Compound; Case; Functional; Remark; Harmonic normal-mode frequency [cm^-1]
hydroxylated α-cristobalite SiO2(101) (single silanols, 4.9 OH/nm²); band of the antisymmetric Mo-Cl stretch of Cl bonded to Mo (one mode per cell) at the reacting site after the step O-MoCl4* + H2S → O-MoCl3(SH)* + HCl (earlier: MoCl5 binds at O-H and loses Cl as HCl), cell area 1.6 nm²; DFT-PBEsol; "such values missed their lab check in r2SCAN+rVV10; the product may have lower forms; less sure, as it couples to atoms that were held"; 379